Calculated properties

BaLa5P6 (space group C2/m) by r²SCAN+rVV10 => states at the Fermi level 0.65 per eV per atom
La8Bi5Te (space group I-4) by r²SCAN+rVV10 => states at the Fermi level per eV per atom of its element (La 5d) 1.39, states at the Fermi level per eV per atom of its element (La 4f) 0.11, states at the Fermi level per eV per atom of its element (Bi 6s) 0.007, states at the Fermi level per eV per atom of its element (Bi 6p) 0.13, states at the Fermi level per eV per atom of its element (Te 5s) 0.007, states at the Fermi level per eV per atom of its element (Te 5p) 0.074
Ba2SnGe (space group Amm2) by r²SCAN => electrons per atom (filled shells, Ge 4s) 1.6, band centre from the Fermi level (filled shells, Ge 4s) -8.13 eV, electrons per atom (filled shells, Ge 4p) 3.6, band centre from the Fermi level (filled shells, Ge 4p) -1.97 eV
GdFeTeO6 (space group P-31c) by r²SCAN+U => magnetic moment 0.0 μB per atom
HfZr5Co6 (space group Immm) by r²SCAN => resistivity times mean free path along worst axis 13.5 ×10⁻¹⁶ Ω m², spin polarisation of current 39 %
CaAl (space group Pmmn) by r²SCAN => width of hyperbolic range 0.00 eV, mean interband ε2 from 800 to 2500 nm 36
Ba2ZnAs2 (space group Cmc21) by r²SCAN+rVV10 => formation energy -1.1 eV per atom
Sr3Pt7Si2 (space group R-3m) by r²SCAN => formation energy -1.0 eV per atom